O vacancy near the interface of La-doped HfO2/SiO2 on Si(001), 4.8 Å into the amorphous HfO2 from interface 2, the first interface of SiO2 with HfO2, total charge +1, reaction: H in the O vacancy → the vacancy + H on a nearby anion / HISS + transition-state theory with a kT/h prefactor (remark: one path at one site in one model; not checked against measurements) / decadic logarithm of the forward rate constant in 1/s, corrected for zero-point energy, at 125 °C: -24.5 / decadic logarithm of the forward rate constant in 1/s, corrected for zero-point energy, at 400 °C: -9.0
4H-SiC, substitutional fluorine on the carbon site, 4H polytype, charge 0, spin 1/2, on the quasi-cubic site of C, about Cs symmetry, nucleus: Si with 3 C at 1.83 to 1.85 Å, with the most spin / DD-PBE0 on HSE06 geometries / N↑ − N↓ in the atom's Voronoi cell: 0.353 electrons